Calculated properties

CuSc3O6 (R3) was studied in r2SCAN (remark: the magnetic order is undecided), where its maximum local magnetic moment equals 1.02 Bohr magnetons, its magnetization equals 0.21 T and its energy of the lowest non-ferromagnetic order relative to the ferromagnetic state equals 0.0 meV per magnetic atom.

Within r2SCAN, O4 V3 (Fd-3m, No. 227) (remark: the magnetic order is undecided) is found to have a maximum local magnetic moment of 1.74 Bohr magnetons and a magnetization of 0.00 T.

Within r2SCAN, Mg1 Ni2 Pt9 Zn4 (Pmmm, No. 47) is found to have a maximum local magnetic moment of 1.06 Bohr magnetons, a magnetization of 0.00 T, a Fermi-level spin polarization magnitude of 0.00 % and an energy of the lowest non-ferromagnetic order relative to the ferromagnetic state of -8 meV per magnetic atom.

Within r2SCAN, Gd2 Mg1 O6 Th1 (Cmc2$_1$, No. 36) is found to have a maximum local magnetic moment of 6.86 Bohr magnetons, a magnetization of 0.00 T and an energy of the lowest non-ferromagnetic order relative to the ferromagnetic state of -1.4 meV per magnetic atom.

Within r²SCAN+rVV10, Ag2 Ni1 Se4 Si1 (P1, No. 1) is found to have a maximum local magnetic moment of 1.31 Bohr magnetons, a magnetization of 0.00 T and an energy of the lowest non-ferromagnetic order relative to the ferromagnetic state of -12 meV per magnetic atom.

Within r2SCAN, Cu1 Sb2 Tm6 (P-62m, No. 189) (remark: 4f moments left out) is found to have a maximum local magnetic moment of 0.31 Bohr magnetons, a magnetization of 0.22 T, a Fermi-level spin polarization magnitude of 16 % and an energy of the lowest non-ferromagnetic order relative to the ferromagnetic state of 5 meV per magnetic atom.

Cr3 Nb9 S16 (C2/m, No. 12) was studied in r2SCAN (remark: the magnetic order is undecided), where its maximum local magnetic moment equals 3.41 Bohr magnetons, its magnetization equals 0.00 T and its energy of the lowest non-ferromagnetic order relative to the ferromagnetic state equals -29 meV per magnetic atom.

Within r²SCAN+U, Cr2 Ge1 O13 Sb4 (Cc, No. 9) is found to have a maximum local magnetic moment of 2.33 Bohr magnetons, a magnetization of 0.13 T, a Fermi-level spin polarization magnitude of 86 % and an energy of the lowest non-ferromagnetic order relative to the ferromagnetic state of -8.2 meV per magnetic atom.

Within r²SCAN+rVV10, As2 Li2 Ni1 Zn1 (P-4m2, No. 115) is found to have a maximum local magnetic moment of 0.55 Bohr magnetons, a magnetization of 0.00 T, a Fermi-level spin polarization magnitude of 0.00 % and an energy of the lowest non-ferromagnetic order relative to the ferromagnetic state of -10.2 meV per magnetic atom.

CeUSb2 (P4/mmm) was studied in r2SCAN (remark: the magnetic order is undecided), where its maximum local magnetic moment equals 2.68 Bohr magnetons, its magnetization equals 0.35 T and its Fermi-level spin polarization magnitude equals 93 %.

Within r2SCAN, Cu1 N8 Zn3 Zr4 (Cm, No. 8) (remark: the magnetic order is undecided) is found to have a maximum local magnetic moment of 0.44 Bohr magnetons, a magnetization of 0.00 T and an energy of the lowest non-ferromagnetic order relative to the ferromagnetic state of -2 meV per magnetic atom.

Cd31 Re1 Se8 Te24 (Cmm2, No. 35) was studied in r²SCAN+rVV10, where its maximum local magnetic moment equals 2.83 Bohr magnetons, its magnetization equals 0.03 T and its energy of the lowest non-ferromagnetic order relative to the ferromagnetic state equals 2 meV per magnetic atom.

Co3 Ni2 Pt1 (P-1, No. 2) was studied in r2SCAN, where its maximum local magnetic moment equals 2.04 Bohr magnetons, its magnetization equals 1.26 T, its Fermi-level spin polarization magnitude equals 68 % and its energy of the lowest non-ferromagnetic order relative to the ferromagnetic state equals 35 meV per magnetic atom.

Ca2 Mn1 N3 (C2/c, No. 15) was studied in r2SCAN, where its maximum local magnetic moment equals 1.27 Bohr magnetons, its magnetization equals 0.00 T and its energy of the lowest non-ferromagnetic order relative to the ferromagnetic state equals -42.4 meV per magnetic atom.

Mn2 O12 Si4 Ti1 (P-1, No. 2) was studied in r²SCAN+U+rVV10, where its maximum local magnetic moment equals 4.09 Bohr magnetons, its magnetization equals 0.00 T and its energy of the lowest non-ferromagnetic order relative to the ferromagnetic state equals -30 meV per magnetic atom.

Within r2SCAN, FeCo3Pt2 (P2/c) is found to have a maximum local magnetic moment of 3.13 Bohr magnetons, a magnetization of 1.47 T, a Fermi-level spin polarization magnitude of 63 % and an energy of the lowest non-ferromagnetic order relative to the ferromagnetic state of 73 meV per magnetic atom.

N3 Y2 Zr1 (P6$_3$/mmc, No. 194) was studied in r2SCAN (remark: the magnetic order is undecided), where its maximum local magnetic moment equals 0.18 Bohr magnetons, its magnetization equals 0.08 T, its Fermi-level spin polarization magnitude equals 7 % and its energy of the lowest non-ferromagnetic order relative to the ferromagnetic state equals 2 meV per magnetic atom.

Fe5 Mn1 Si4 (Cmcm, No. 63) was studied in r2SCAN, where its maximum local magnetic moment equals 2.72 Bohr magnetons, its magnetization equals 1.26 T, its Fermi-level spin polarization magnitude equals 51 % and its energy of the lowest non-ferromagnetic order relative to the ferromagnetic state equals 7 meV per magnetic atom.

C8 W2 Y4 Zr5 (C2/m, No. 12) was studied in r2SCAN, where its maximum local magnetic moment equals 0.06 Bohr magnetons, its magnetization equals 0.00 T and its Fermi-level spin polarization magnitude equals 0.00 %.

Cu3 Ni1 O6 (P-3m1, No. 164) was studied in r2SCAN, where its maximum local magnetic moment equals 0.21 Bohr magnetons, its magnetization equals 0.10 T, its Fermi-level spin polarization magnitude equals 97 % and its energy of the lowest non-ferromagnetic order relative to the ferromagnetic state equals 5 meV per magnetic atom.

Gd1 Ge15 Rh1 Ru15 (R3, No. 146) was studied in r2SCAN (remark: the magnetic order is undecided), where its maximum local magnetic moment equals 6.98 Bohr magnetons, its magnetization equals 0.18 T and its energy of the lowest non-ferromagnetic order relative to the ferromagnetic state equals 2 meV per magnetic atom.

Al1 La1 Ni7 Pt48 Zn7 (F-43m, No. 216) was studied in r2SCAN (remark: the magnetic order is undecided), where its maximum local magnetic moment equals 1.22 Bohr magnetons, its magnetization equals 0.16 T and its Fermi-level spin polarization magnitude equals 2 %.

Within SCAN, Ba4 O5 Ru1 (Immm, No. 71) (remark: the magnetic order is undecided) is found to have a maximum local magnetic moment of 1.16 Bohr magnetons, a magnetization of 0.12 T, a Fermi-level spin polarization magnitude of 100 % and an energy of the lowest non-ferromagnetic order relative to the ferromagnetic state of -1 meV per magnetic atom.

Mo1 Rh1 Te4 (Pmn2$_1$, No. 31) was studied in r²SCAN+D4 (remark: the magnetic order is undecided), where its maximum local magnetic moment equals 0.97 Bohr magnetons, its magnetization equals 0.08 T, its Fermi-level spin polarization magnitude equals 42 % and its energy of the lowest non-ferromagnetic order relative to the ferromagnetic state equals 3 meV per magnetic atom.